DFT results

At the DFT (r2SCAN) level, In6Ir4Ba (space group No. 121) shows an absorptive part ε_2 of the interband dielectric function averaged from 800 to 2500 nm of 32.

At the DFT (r2SCAN) level, Mn2CrTi (space group No. 123) shows an absorptive part ε_2 of the interband dielectric function averaged from 800 to 2500 nm of 21.

At the DFT (r2SCAN) level, dititanium monoxide (space group No. 58) shows an absorptive part ε_2 of the interband dielectric function averaged from 800 to 2500 nm of 29.

According to DFT (r2SCAN), Pt2DySi (space group No. 62) has an absorptive part ε_2 of the interband dielectric function averaged from 800 to 2500 nm of 25.

At the DFT (r2SCAN) level, GaPt4La2P3 (space group No. 115) shows an absorptive part ε_2 of the interband dielectric function averaged from 800 to 2500 nm of 22.

According to DFT (r2SCAN), Cu4Pd5Ti (space group No. 123) has an absorptive part ε_2 of the interband dielectric function averaged from 800 to 2500 nm of 47.

At the DFT (r2SCAN) level, Ir4RhW5 (space group No. 123) shows an absorptive part ε_2 of the interband dielectric function averaged from 800 to 2500 nm of 22.

According to DFT (r2SCAN), Au5Ag2Cu2 (space group No. 12) has an absorptive part ε_2 of the interband dielectric function averaged from 800 to 2500 nm of 23.

At the DFT (r2SCAN) level, V6ZrGe6 (space group No. 191) shows an absorptive part ε_2 of the interband dielectric function averaged from 800 to 2500 nm of 42.

At the DFT (r2SCAN) level, Zn4PtZr5 (space group No. 123) shows an absorptive part ε_2 of the interband dielectric function averaged from 800 to 2500 nm of 35.

At the DFT (r2SCAN) level, Au8Sb (space group I4/mmm) shows an absorptive part ε_2 of the interband dielectric function averaged from 800 to 2500 nm of 58.

At the DFT (r2SCAN) level, LaCu4Si2 (space group Cmmm) shows an absorptive part ε_2 of the interband dielectric function averaged from 800 to 2500 nm of 20.

At the DFT (r2SCAN) level, CaIrGe (space group Pnma) shows an absorptive part ε_2 of the interband dielectric function averaged from 800 to 2500 nm of 24.

According to DFT (r2SCAN), Ir2TiHf (space group No. 63) has an absorptive part ε_2 of the interband dielectric function averaged from 800 to 2500 nm of 30.

According to DFT (r2SCAN), iridium monoboride (space group No. 187) has an absorptive part ε_2 of the interband dielectric function averaged from 800 to 2500 nm of 32.

At the DFT (r2SCAN) level, AuY4PSe2 (space group No. 10) shows an absorptive part ε_2 of the interband dielectric function averaged from 800 to 2500 nm of 22.